Simulation summary

| Compound | System | Theory | Remark | Result |
|---|---|---|---|---|
| thermal ALD of ZrSi2 on Si-terminated ZrSi2(021) (axes c < a < b) from ZrF4, then Si2H6 | doses: 10 Pa for 2 s then 100 Pa for 10 s, with 5 s purges | a mean-field microkinetic model on r2SCAN+rVV10//rev-vdW-DF2 (worse than guessing on published processes) | this model missed its lab check; some by-products' volatility is assumed; no growth of ZrSi2, with solid ZrF4 favoured; that may be false, as this functional puts deposition too far uphill | net growth per cycle of silicon at a deposition temperature of 100 °C 0.00 atoms/nm²; net growth per cycle of zirconium at a deposition temperature of 100 °C 0.00 atoms/nm² |
| thermal ALD of TiSi2 on Si-terminated C54-TiSi2(111) from Ti(N(CH3)2)2Cl2, then Si3H8 | doses: 10 Pa for 2 s then 100 Pa for 10 s, with 5 s purges | a mean-field microkinetic model on optB88-vdW//rev-vdW-DF2 (worse than guessing on published processes) | this model missed its lab check; growth from the precursor alone may be false; the model has no sink for the precursor's carbon, so any that stays limits growth; some by-products' volatility is assumed; saturation is unsure, as dense layers rebuild the surface; no growth of TiSi2, with solid SiC favoured; that may be false, as this functional puts deposition too far uphill; the precursor alone deposits more if its residues can form a compound | net growth per cycle of silicon at a deposition temperature of 300 °C 0.020 atoms/nm²; net growth per cycle of titanium at a deposition temperature of 300 °C 0.010 atoms/nm²; net growth per cycle of silicon at a deposition temperature of 400 °C 0.018 atoms/nm²; net growth per cycle of titanium at a deposition temperature of 400 °C 0.0088 atoms/nm² |